crystal, system, functional, remark, initial-state ΔBE(Zn 1s) vs. the Zn mean in the defect-free film [eV], "ΔEB(Zn 1s, initial state) with respect to the same site in the defect-free cell [eV]"
a-InGaZnO₄ obtained at a quenching rate of 270 K ps⁻¹, "Zn atom (bonded to 4 O; 3.73 Å from the defect) at an O vacancy holding one H (charge +1; as H on metal; the missing O was bonded to 2 In and 2 Ga; nearest metals Ga at 1.9 Å, In at 2.2 Å, Ga at 2.6 Å, In at 2.8 Å and In at 3.5 Å)", r2SCAN meta-GGA, "not checked against measurements; a learned potential made the glass; without the cell's charged background, about 0.2 eV higher per unit of positive charge; with the core hole its sign may differ", 0.12, -0.02
amorphous In-Ga-Zn oxide (In:Ga:Zn = 1:1:2), "Zn atom (bonded to 3 O; to 4 O without the defect; 1.82 Å from the defect) at an O vacancy (charge 0; the missing O was bonded to 3 In and 1 Zn; nearest metals In at 1.8 Å, Zn at 1.8 Å, In at 2.2 Å, In at 2.9 Å and Zn at 3.7 Å)", r2SCAN meta-GGA, not checked against measurements; a learned potential made the glass; with the core hole its sign may differ, 0.70, 0.62
a-In–Ga–Zn–O with cation ratio In:Ga:Zn = 1:3:2, "Zn atom (bonded to 4 O; 3.55 Å from the defect) at an O vacancy holding one H (charge +1; as H on metal; the missing O was bonded to 2 In, 1 Ga and 1 Zn; nearest metals In at 2.1 Å, In at 2.2 Å, Ga at 2.2 Å, Zn at 2.6 Å and Zn at 3.6 Å)", r2SCAN meta-GGA, "not checked against measurements; a learned potential made the glass; without the cell's charged background, about 0.2 eV higher per unit of positive charge; with the core hole its sign may differ", 0.03, 0.08
amorphous In-Ga-Zn oxide (In:Ga:Zn = 5:1:6), "Zn atom (bonded to 4 O; 3.66 Å from the defect) at interstitial H (charge -1; as H on metal; nearest metals In at 2.1 Å, In at 2.2 Å, In at 2.2 Å, In at 2.9 Å and Zn at 2.9 Å)", r2SCAN meta-GGA, "not checked against measurements; a learned potential made the glass; usually not the lowest form at this charge; without the cell's charged background, about 0.2 eV higher per unit of positive charge; with the core hole its sign may differ", -0.06, 0.09
amorphous In-Ga-Zn oxide (In:Ga:Zn = 3:1:1), "Zn atom (bonded to 5 O; 3.86 Å from the defect) at an O vacancy (charge 0; the missing O was bonded to 3 In and 1 Ga; nearest metals In at 1.7 Å, Ga at 1.7 Å, In at 2.6 Å, In at 2.8 Å and In at 3.5 Å)", r2SCAN meta-GGA, not checked against measurements; a learned potential made the glass; with the core hole its sign may differ, 0.08, -0.06
amorphous In-Zn-O with In:Zn = 1:1, "Zn atom (bonded to 4 O; 2.71 Å from the defect) at an O vacancy holding one H (charge +1; as H on metal; the missing O was bonded to 1 In and 3 Zn; nearest metals Zn at 1.9 Å, Zn at 2.0 Å, Zn at 2.1 Å, Zn at 2.7 Å and In at 3.0 Å)", r2SCAN meta-GGA, "not checked against measurements; a learned potential made the glass; includes a lasting rearrangement of the glass; without the cell's charged background, about 0.2 eV higher per unit of positive charge; with the core hole its sign may differ", -0.25, -0.37
a-In–Ga–Zn–O with cation ratio In:Ga:Zn = 2:1:2, "Zn atom (bonded to 3 O; to 4 O without the defect; 3.78 Å from the defect) at an O vacancy holding one H (charge -1; as H on metal; the missing O was bonded to 2 In and 2 Zn; nearest metals Zn at 2.0 Å, In at 2.1 Å, In at 2.3 Å, Zn at 2.4 Å and Ga at 2.7 Å)", r2SCAN meta-GGA, "not checked against measurements; a learned potential made the glass; it may ionize in a larger cell; metals trap two of the electrons, and in HSE06 such forms are almost never as stable as charge +1; without the cell's charged background, about 0.2 eV higher per unit of positive charge; with the core hole its sign may differ", 0.59, 0.75
a-In–Ga–Zn–O with cation ratio In:Ga:Zn = 1:3:6, "Zn atom (bonded to 5 O; 3.32 Å from the defect) at interstitial H (charge -1; as H on metal; nearest metals Zn at 1.7 Å, Zn at 1.7 Å, Ga at 2.6 Å, Zn at 2.7 Å and Ga at 3.0 Å)", r2SCAN meta-GGA, "not checked against measurements; a learned potential made the glass; usually not the lowest form at this charge; without the cell's charged background, about 0.2 eV higher per unit of positive charge; with the core hole its sign may differ", -0.58, -0.01
a-In–Ga–Zn–O with cation ratio In:Ga:Zn = 5:1:3, "Zn atom (bonded to 4 O; 2.33 Å from the defect) at interstitial H (charge -1; as H on metal; nearest metals In at 1.8 Å, In at 2.1 Å, Zn at 2.3 Å, In at 3.2 Å and In at 3.3 Å)", r2SCAN meta-GGA, "not checked against measurements; a learned potential made the glass; usually not the lowest form at this charge; includes a lasting rearrangement of the glass; without the cell's charged background, about 0.2 eV higher per unit of positive charge; with the core hole its sign may differ", -0.23, 0.15
amorphous Ga-Zn-O with Ga:Zn = 1:5, "Zn atom (bonded to 4 O; 3.56 Å from the defect) at an O vacancy holding two H (charge +2; as one H on metal and a hydroxyl; the missing O was bonded to 2 Ga and 1 Zn; nearest metals Ga at 1.4 Å, Zn at 1.9 Å, Ga at 2.3 Å, Zn at 3.6 Å and Zn at 3.6 Å)", r2SCAN meta-GGA, "not checked against measurements; a learned potential made the glass; includes a lasting rearrangement of the glass; without the cell's charged background, about 0.2 eV higher per unit of positive charge; with the core hole its sign may differ", -0.24, 0.02
a-In–Ga–Zn–O with cation ratio In:Ga:Zn = 4:2:3, "Zn atom (bonded to 4 O; 2.97 Å from the defect) at an O vacancy (charge +2; the missing O was bonded to 1 In, 1 Ga and 1 Zn; nearest metals Zn at 2.1 Å, Ga at 2.4 Å, In at 2.5 Å, In at 3.0 Å and Zn at 3.0 Å)", r2SCAN meta-GGA, "not checked against measurements; a learned potential made the glass; without the cell's charged background, about 0.2 eV higher per unit of positive charge; with the core hole its sign may differ", 0.32, 0.29
amorphous In-Zn-O with In:Zn = 1:3, "Zn atom (bonded to 4 O; 3.78 Å from the defect) at interstitial H (charge -1; as H on metal; nearest metals Zn at 1.7 Å, Zn at 1.7 Å, Zn at 2.6 Å, Zn at 2.6 Å and Zn at 2.7 Å)", r2SCAN meta-GGA, "not checked against measurements; a learned potential made the glass; usually not the lowest form at this charge; without the cell's charged background, about 0.2 eV higher per unit of positive charge; with the core hole its sign may differ", -0.33, -0.07
amorphous Ga-Zn-O with Ga:Zn = 1:1, "Zn atom (bonded to 4 O; 2.80 Å from the defect) at interstitial H (charge +1; as a hydroxyl; nearest metals Zn at 2.3 Å, Zn at 2.4 Å, Zn at 2.5 Å, Zn at 2.8 Å and Zn at 3.2 Å)", r2SCAN meta-GGA, "not checked against measurements; a learned potential made the glass; without the cell's charged background, about 0.2 eV higher per unit of positive charge; with the core hole its sign may differ", 0.60, 0.06
amorphous In-Zn oxide (In:Zn = 1:5), "Zn atom (bonded to 3 O and 1 H; to 4 O without the defect; 1.71 Å from the defect) at interstitial H (charge -1; as H on metal; nearest metals Zn at 1.6 Å, Zn at 1.7 Å, Zn at 2.4 Å, Zn at 2.6 Å and Zn at 3.1 Å)", r2SCAN meta-GGA, "not checked against measurements; a learned potential made the glass; usually not the lowest form at this charge; without the cell's charged background, about 0.2 eV higher per unit of positive charge; with the core hole its sign may differ", 0.65, 0.62
amorphous In-Ga-Zn oxide (In:Ga:Zn = 1:2:1), "Zn atom (bonded to 4 O; 2.35 Å from the defect) at interstitial H (charge -1; as a hydroxyl; nearest metals Ga at 2.3 Å, Zn at 2.3 Å, In at 2.6 Å, Ga at 2.8 Å and Ga at 3.0 Å)", r2SCAN meta-GGA, "not checked against measurements; a learned potential made the glass; it may ionize in a larger cell; metals trap two of the electrons, and in HSE06 such forms are almost never as stable as charge +1; without the cell's charged background, about 0.2 eV higher per unit of positive charge; with the core hole its sign may differ", 0.18, 0.49
a-In–Ga–Zn–O with cation ratio In:Ga:Zn = 3:1:2, "Zn atom (neighbours O at 1.90, 1.91 and 2.04 Å; H at 1.68 Å; nearest metal Zn at 2.92 Å; 1.68 Å from the defect) at an O vacancy holding one H (charge -1; as H on metal; the missing O was bonded to 3 In and 1 Zn; nearest metals Zn at 1.7 Å, In at 2.1 Å, In at 2.4 Å, In at 2.5 Å and In at 3.5 Å)", r2SCAN meta-GGA, "not checked against measurements; a learned potential made the glass; it may ionize in a larger cell; metals trap two of the electrons, and in HSE06 such forms are almost never as stable as charge +1; without the cell's charged background, about 0.2 eV higher per unit of positive charge; with the core hole its sign may differ", 0.56, 0.44
a-In–Ga–Zn–O with cation ratio In:Ga:Zn = 1:1:4, "Zn atom (bonded to 4 O and 1 H; to 4 O without the defect; 1.74 Å from the defect) at interstitial H (charge -1; as H on metal; nearest metals Zn at 1.7 Å, Zn at 1.7 Å, In at 2.8 Å, Ga at 3.0 Å and Zn at 3.4 Å)", r2SCAN meta-GGA, "not checked against measurements; a learned potential made the glass; usually not the lowest form at this charge; without the cell's charged background, about 0.2 eV higher per unit of positive charge; with the core hole its sign may differ", 0.03, 0.12
amorphous Ga-Zn-O with Ga:Zn = 2:1, "Zn atom (bonded to 4 O; 3.23 Å from the defect) at an O vacancy holding one H (charge -1; as H on metal; the missing O was bonded to 2 Ga and 1 Zn; nearest metals Ga at 1.4 Å, Zn at 1.5 Å, Ga at 2.1 Å, Zn at 3.1 Å and Ga at 3.3 Å)", r2SCAN meta-GGA, "not checked against measurements; a learned potential made the glass; metals trap two of the electrons, and in HSE06 such forms are almost never as stable as charge +1; without the cell's charged background, about 0.2 eV higher per unit of positive charge; with the core hole its sign may differ", -0.07, 0.00
a-In–Ga–Zn–O with cation ratio In:Ga:Zn = 2:3:1, "Zn atom (bonded to 4 O; 2.89 Å from the defect) at an O vacancy (charge +2; the missing O was bonded to 1 In, 1 Ga and 1 Zn; nearest metals In at 2.8 Å, Zn at 2.9 Å, Ga at 3.1 Å, In at 3.3 Å and Ga at 3.5 Å)", r2SCAN meta-GGA, "not checked against measurements; a learned potential made the glass; includes a lasting rearrangement of the glass; without the cell's charged background, about 0.2 eV higher per unit of positive charge; with the core hole its sign may differ", 0.27, 0.43
amorphous In-Zn-O with In:Zn = 2:1, "Zn atom (bonded to 4 O; 2.33 Å from the defect) at interstitial H (charge -1; as a hydroxyl; nearest metals Zn at 2.3 Å, Zn at 2.5 Å, In at 2.7 Å, In at 2.9 Å and In at 2.9 Å)", r2SCAN meta-GGA, "not checked against measurements; a learned potential made the glass; it may ionize in a larger cell; metals trap two of the electrons, and in HSE06 such forms are almost never as stable as charge +1; includes a lasting rearrangement of the glass; without the cell's charged background, about 0.2 eV higher per unit of positive charge; with the core hole its sign may differ", 0.13, 0.21
amorphous Ga-Zn-O with Ga:Zn = 1:2, "Zn atom (bonded to 4 O; 2.45 Å from the defect) at an O vacancy holding one H (charge +1; as H on metal; the missing O was bonded to 2 Ga and 2 Zn; nearest metals Ga at 1.7 Å, Zn at 2.5 Å, Zn at 2.7 Å, Zn at 3.4 Å and Ga at 3.6 Å)", r2SCAN meta-GGA, "not checked against measurements; a learned potential made the glass; includes a lasting rearrangement of the glass; without the cell's charged background, about 0.2 eV higher per unit of positive charge; with the core hole its sign may differ", -0.14, -0.09
amorphous In-Ga-Zn oxide (In:Ga:Zn = 2:1:1), "Zn atom (bonded to 4 O; to 5 O without the defect; 2.39 Å from the defect) at an O vacancy (charge +2; the missing O was bonded to 2 In and 2 Zn; nearest metals Zn at 2.2 Å, Zn at 2.4 Å, In at 2.5 Å, In at 2.7 Å and Ga at 2.9 Å)", r2SCAN meta-GGA, "not checked against measurements; a learned potential made the glass; includes a lasting rearrangement of the glass; without the cell's charged background, about 0.2 eV higher per unit of positive charge; with the core hole its sign may differ", 0.62, 0.70
amorphous In-Zn-O with In:Zn = 5:1, "Zn atom (bonded to 4 O; 2.63 Å from the defect) at interstitial H (charge +1; as a hydroxyl; nearest metals Zn at 2.6 Å, In at 2.7 Å, Zn at 2.8 Å, In at 2.9 Å and In at 3.2 Å)", r2SCAN meta-GGA, "not checked against measurements; a learned potential made the glass; without the cell's charged background, about 0.2 eV higher per unit of positive charge; with the core hole its sign may differ", 0.33, 0.36
amorphous Ga-Zn oxide (Ga:Zn = 5:1), "Zn atom (bonded to 4 O; to 5 O without the defect; 2.74 Å from the defect) at an O vacancy holding one H (charge -1; as H on metal; the missing O was bonded to 3 Ga; nearest metals Ga at 1.3 Å, Ga at 2.0 Å, Ga at 2.4 Å, Ga at 3.0 Å and Ga at 3.5 Å)", r2SCAN meta-GGA, "not checked against measurements; a learned potential made the glass; metals trap two of the electrons, and in HSE06 such forms are almost never as stable as charge +1; without the cell's charged background, about 0.2 eV higher per unit of positive charge; with the core hole its sign may differ", -0.22, 0.23
amorphous In-Ga-Zn oxide (In:Ga:Zn = 2:1:3), "Zn atom (bonded to 5 O; 3.56 Å from the defect) at an O vacancy holding one H (charge +1; as H on metal; the missing O was bonded to 2 In and 2 Zn; nearest metals In at 1.9 Å, Zn at 1.9 Å, In at 2.4 Å, Zn at 2.4 Å and Zn at 3.7 Å)", r2SCAN meta-GGA, "not checked against measurements; a learned potential made the glass; without the cell's charged background, about 0.2 eV higher per unit of positive charge; with the core hole its sign may differ", -0.47, -0.14